[DFT-r2SCAN] rock-salt tantalum carbide: formation enthalpy = -0.7 eV per atom; vs observed: formation enthalpy = -143.1 kJ/mol (cubic, 298 K)
[DFT-r2SCAN] LiYbCu₂P₂ (P3̄m1): volume per atom = 15 Å³/atom
[DFT-r2SCAN] CsCl-type PdIn (1 0 0) surface, terminated by half a layer of Pd over In: perpendicular relaxation of the outermost palladium atoms away from the slab's central plane = -0.35 Å
[r²SCAN with HSE06 band edges] 2H-copper scandium oxide, N(O) center (remark: further charges may be stable): acceptor ionization energy (1−/0) = 0.80 eV, (1−/0) acceptor level below the conduction band = 2.86 eV
[DD-RSH-CAM] Ca₃Al₂P₄ (C2/c), Al(P) center, Wyck. 8f, x/a = 0.11, y/b = 0.33, z/c = 0.48 (remark: further charges may be stable): (3+/4+) transition level above the valence band = 0.30 eV, (3+/4+) transition level below the conduction band = 1.82 eV, (2+/3+) triple donor level above the valence band = 0.54 eV, (2+/3+) triple donor level below the conduction band = 1.58 eV, (1+/2+) double donor level above the valence band = 0.59 eV, (1+/2+) double donor level below the conduction band = 1.54 eV
[DFT-r2SCAN] WC-type niobium nitride, dilute F(N) center: solution energy E_sol at solute saturation = 3.28 eV, volume change of the host lattice = 3.1 Å³ per solute atom
[r²SCAN with HSE06 band edges] AlWO₄ (C2/m), Hᵢ center (remark: further charges may be stable): PL band width W(300 K) for hole capture by the 0 state = 0.61 eV
[DFT-HSE06] tungstenite (tungsten disulfide) (P6₃/mmc), Niᵢ center (remark: further charges may be stable): zero-phonon transition energy for electron capture by the q = +1 defect = 1.14 eV, Franck–Condon shift for electron capture at charge +1 = 0.16 eV, average phonon energy for electron capture in charge state +1 = 38 meV, Huang–Rhys factor (lower bound) for electron capture in the +1 charge state = 4.1, classical CC-diagram barrier to nonradiative electron trapping by a defect of charge +1 = 1.55 eV, emission maximum assuming radiative electron capture by a center of charge +1 = 0.98 eV
[r²SCAN with HSE06 band edges] lithium ditungstate (P1̄), Zn(Li) center, 2i site at (0.14, 0.5, 0.77), under the growth conditions most favorable for the defect (remark: further charges may be stable): charge-state +1 formation energy (EF at the VB maximum) = -3.06 eV, charge-state 0 formation energy (EF at the VB maximum) = 0.62 eV
[DD-RSH-CAM] potassium lanthanum sulfide (R3̄m), Kᵢ center: (0/1+) donor level above the valence band = 4.15 eV, donor ionization energy (0/1+) = 0.07 eV
[DFT-r2SCAN] CaFeOSe (0 1 0) surface (Cmc2₁), terminated by Ca over Se: surface energy σ = 0.7 J m⁻²
[r²SCAN with HSE06 band edges] monoclinic barium magnesium disilicate, V(Mg) center, optimal growth conditions for forming the defect: charge-state +2 formation energy (EF at the VB maximum) = 2.47 eV, charge-state +1 formation energy (EF at the VB maximum) = 3.58 eV, charge-state -1 formation energy (EF at the VB maximum) = 5.95 eV, charge-state -2 formation energy (EF at the VB maximum) = 8.55 eV
[r²SCAN with HSE06 band edges] cerium(IV) silicate (I4₁/amd), Oᵢ center: emission linewidth at 300 K for electron capture by the +1 charge state = 0.64 eV
[DFT-HSE06] LaMg₃Bi₃ (R3̄), C(Bi) center: acceptor ionization energy (1−/0) = 0.01 eV, (1−/0) acceptor level below the conduction band = 1.03 eV
[DD-RSH-CAM] AlSiP₃ (Pnma), Hᵢ center: (1−/1+) transition level above the valence band = 0.67 eV, (1−/1+) transition level below the conduction band = 0.12 eV
[DFT-r2SCAN] Ba3Ga2ZrO8 (P-3m1), (01-12) surface, ending in O (out of BaO2) over BaO and Ga, from the bulk band edges: electron affinity χ = 1.0 eV
[DFT-r2SCAN] Rb2Pb4O7 (P-1), (001) surface, ending in Pb over Pb and O: energy of occupied surface states above the valence band maximum = 0.71 eV, directionally averaged tensile surface stress = -0.2 N/m
[r²SCAN+U] Sr₃CoIrO₆ (C2/c): volume per atom = 14 Å³/atom
[DFT-HSE06] ordered Ge₀.₃₁₂₅Si₀.₆₈₇₅ (P1), N(Ge) center, Wyckoff position 1a (0.0, 0.87, 0.37): (0/1+) donor level above the valence band = 0.07 eV, donor ionization energy (0/1+) = 1.01 eV, acceptor ionization energy (1−/0) = 0.69 eV, (1−/0) acceptor level below the conduction band = 0.39 eV
[DFT-r2SCAN] Mg3In (P63/mmc), (10-10) surface, ending in MgIn over 2 Mg: surface energy σ = 0.6 J m⁻²
[DFT-HSE06] monoclinic zirconia, Si(Zr)–C(O) complex: metastable (2−/1−) double acceptor level above the valence band = 3.24 eV, metastable (2−/1−) double acceptor level below the conduction band = 1.97 eV
[r²SCAN+rVV10] W(S₀.₂₅Se₀.₇₅)₂ (P6₃/mmc), randomly mixed alloy: formation enthalpy = -0.7 eV per atom
[r²SCAN with HSE06 band edges] Be₂SnGeP₄ (I4̄), V(P) center: number of unpaired electrons (q = +1) = 0.00, number of unpaired electrons (q = 0) = 1, number of unpaired electrons (q = -1) = 0.00
[r²SCAN+rVV10 with HSE06 band edges] Te₂SO₇ (Pmn2₁), V(O) center, Wyckoff position 2a (0, 0.06, 0.09) (remark: further charges may be stable; The perfect crystal gains by a distortion that a defect or a carrier set off in another calculation, so it is probably unstable at 0 K, and these numbers are for the undistorted form): (0/2+) transition level above the valence band = 1.74 eV, (0/2+) transition level below the conduction band = 2.71 eV
[r²SCAN+rVV10] C₁₄H₁₃AgBF₄N₅ (0 1 0) surface (P1̄), terminated by H (out of HF) over F, F (out of HF) and H, from the bulk band edges: ionization potential (IP) = 5.8 eV
[r²SCAN+rVV10 with HSE06 band edges] AgIn₂SbTe₂ (Cmc2₁), C(Sb) center: acceptor ionization energy (1−/0) = 0.20 eV, (1−/0) acceptor level below the conduction band = 0.28 eV
[r²SCAN+rVV10 with HSE06 band edges] 3R-molybdenum diselenide (R3m), Fe(Mo) center, optimal growth conditions for forming the defect: defect formation energy at mid-gap = 1.57 eV
[DFT-r2SCAN] monoclinic copper germanium sulfide (0 1 0) surface, terminated by CuGeS₂ over Cu₂S₂: surface energy σ = 0.5 J m⁻²
[r²SCAN+rVV10] Ca₃Rh (Cmcm): energy per unit area required to peel a layer from the bulk = 58.3 meV/Å², E_exf per atom = 276 meV/atom, monolayer density of states at the Fermi level = 0.54 per eV per atom, single-layer work function Φ = 2.78 eV, vertical distance between the top and bottom atoms of a layer = 4.07 Å
[r²SCAN+rVV10] MoSbOF₉ (1 0 2̄) surface (P2₁/c), terminated by F over F, from the bulk band edges: electron affinity χ = 6.1 eV
[r²SCAN with HSE06 band edges] Ca2TiO4 (Pnma), Li on Ca's site, site 4a at 0 0 0, in the growth that favours it most (remark: further charges may be stable): defect formation energy at mid-gap = 0.64 eV
[r²SCAN with HSE06 band edges] BiMgVO5 (P21/c), O vacancy, site 4e at 0.24 0.03 0.98 (remark: further charges may be stable): ZPL energy for hole capture by the 0 charge state = 2.60 eV, lattice reorganization energy λ (h⁺ capture, initial q = 0) = 1.01 eV, avg. phonon energy (h⁺ capture at q = 0) = 44 meV, lower-bound Huang-Rhys factor for capture of a hole by the defect with charge 0 = 22.7, classical energy barrier for hole capture by multiphonon emission at charge 0 = 0.63 eV, free-to-bound emission peak (radiative hole capture, initial q = 0) = 1.60 eV